Computed values

According to HSE06, Ge replacing Al (site 1 of 3) in Al5Rh4Ta in P4/mmm (1 out of 20) has a substitution energy of 1.93 eV.

At the PBEsol level, Al2Se4Te (101) in I4/m (film thickness 9.7 Å) shows an electron affinity of 4.18 eV.

According to r²SCAN+D3(BJ), F2NbS2 in P-1 has a theoretical widest gap near the Fermi level of 1.796 eV and a theoretical gap between filled and empty levels of 1.796 eV.

According to r2SCAN, Ga4Mg3Sc8Zn in Pm-3m has a density of 4.074 g/cm³, a mean distance to the nearest neighbour of 2.917 Å, a lattice constant a of 6.816 Å, a mean distance from Zn to its 8 nearest neighbours of 2.882 Å and a mean distance from Mg to its 8 nearest neighbours of 2.975 Å.

At the PBEsol level, In4Zr3 in P4/mbm shows a volume of 23.1 Å³/atom.

According to vdW-DF-C09, HgTe2Zn (100) in Pna2_1 (film thickness 3.8 Å) (remark: doubtful: it includes the strain energy of another functional's geometry) has a surface energy of 0.35 J/m2.

At the SCAN+rVV10 level, Co2Ga3Sc in Cmcm (remark: doubtful: the cell isn't fully relaxed) shows a volume of 14.2 Å³/atom.

According to r2SCAN, Ge substituting for Si (9-fold site) in Nb5Si3 in Fmmm (1 in 12) has a lattice constant a of 9.328 Å, a lattice constant b of 9.325 Å, a lattice constant c of 11.89 Å, a mean distance from the doped site to its 9 nearest neighbours of 2.622 Å and a change in volume per atom of 0.379 %.

According to SevenNet-0 (machine-learned potential), P replacing O in Ba2OTe in P4/nmm (1 out of 8) has a substitution energy of 4.80 eV.

According to r2SCAN, Ru replacing Rh in AgRh2Sn4 in R-3m (1 out of 8) has a density of states within about 0.4 eV of the Fermi level of 0.415 states/eV per atom.

According to HSE06, CaO3 (010) in Aea2 (film thickness 9.1 Å) has an ionization energy of 6.02 eV.

According to PBEsol, In2Ga3Al2P7 in R3m has a formation energy of -0.37 eV/atom.

At the PBEsol+SOC level, AuCo2Zr2 (100) in P4/mbm (film thickness 3.4 Å) shows a net magnetic moment of 0.23 μB/atom.

At the PET-OMat-S (machine-learned potential) level, BiP6Sb7Se2 in Cm shows a transverse speed of sound in a polycrystal of 1.708 km/s and an elastic Debye temperature of 192.4 K.

At the mBEEF level, BeS5Zn4 in I-4m2 shows a mean electron effective mass of 0.26 m_e.

According to r²SCAN+rVV10, BiOS2Te (101) in P4/nmm (film thickness 11.3 Å) has a surface energy of 0.53 J/m2.

According to HSE06, As5In5SbZn in Fmm2 (middle impurity pair) has a theoretical widest gap near the Fermi level of 0.318 eV and a theoretical gap between filled and empty levels of 0.000 eV.

According to PBEsol, Cs2F12GeK2Sn in C2 has an energy of mixing from CsKSnF6 and CsKGeF6 in the P312 structure of 0.819 meV/atom.

At the r2SCAN level, VCo2Ni3 in Cm (remark: doubtful) shows a net magnetic moment of 0.48 μB/atom.

At the r2SCAN level, the (010) surface of CoTiRhSe4 in Cm (3.5 Å film) shows a mean distance to the nearest neighbour of 2.387 Å, a distance between the film's outermost nuclei of 2.549 Å and a shortest distance between two atoms of 2.377 Å.

At the r2SCAN level, Cu replacing Pt in Co2IrPt in P4/nmm (1 out of 8) shows a lattice constant a of 3.739 Å, a lattice constant c of 7.422 Å, a mean distance from the doped site to its 12 nearest neighbours of 2.685 Å and a change in volume per atom of -0.715 %.

At the r2SCAN level, BTi in Pnma shows a density of states within about 0.4 eV of the Fermi level of 0.492 states/eV per atom.

At the PBEsol level, CuK4RbSb2 (11-20) in R-3m (film thickness 11.8 Å) shows an electron affinity of 2.19 eV.

According to HSE06, a sheet of Hf2SSe3 has a theoretical widest gap near the Fermi level of 1.395 eV and a theoretical gap between filled and empty levels of 1.395 eV.